First-principles data

Formula & System & Functional & Remark & Result \\
\hline
pristine AlN (10-10) facet & Si atom (bonded to 3 Cl and Si; one of 2 alike) of intact adsorbed Si2Cl6, surface coverage 1.08 nm⁻² & HSE06 ΔSCF on r²SCAN+rVV10 geometries & its lab check passed, but had no case like this; at best metastable, as a reacted form is lower; less sure, as electrons probably drifted into a level that the hole pulls down & core-level Si 2p3/2 binding energy (from the vacuum level of the adsorbate-free surface, calibrated to one measured line) 108.96 eV \\
baddeleyite-type hafnium dioxide & W-vacancy pair (W_Hf–V_O), charge +1, spin 1/2, on the O site with 4 Hf at a mean 2.20 Å, about C1 symmetry, nucleus: Hf with 6 O at 2.00 to 2.23 Å, 3.48 Å from the atom with the most spin & HSE06 hybrid DFT & hardly checked against measurements for such a metal; the isotropic part lacks core polarization & principal ¹⁷⁷Hf hyperfine value (smallest in size) -10.3 MHz; principal ¹⁷⁷Hf hyperfine value (middle in size) -11.4 MHz; principal ¹⁷⁷Hf hyperfine value (largest in size) -13.9 MHz \\